- ordered SnS0.5Se1.5, freestanding sheet: DFT-LDA (remark: doubtful) E_vac − E_CBM 5.4 eV
- ZrS2, freestanding sheet: HSE06@PBE E_vac − E_CBM 4.8 eV